First-principles data

Ba₆SeS₅ in No. 12 / hybrid DFT (HSE06) / electronic contribution to the dielectric constant: 4.36 / index of refraction (n): 2.09 / birefringence Δn: 0.001 / electronic zero-frequency reflectivity R(0): 0.124 / electronic part of the polarisability (αel): 50.3 Å³ per formula unit
swedenborgite NaBe₄SbO₇ / DFT (r2SCAN) / electronic contribution to the dielectric constant: 3.12 / phonon contribution to the static permittivity: 6.66 / index of refraction (n): 1.77 / birefringence Δn: 0.002 / electronic zero-frequency reflectivity R(0): 0.077 / electronic part of the polarisability (αel): 11.2 Å³ per formula unit; vs observed: refractive index 1.7684 (swedenborgite, single crystal, at 687 nm, in the basal plane)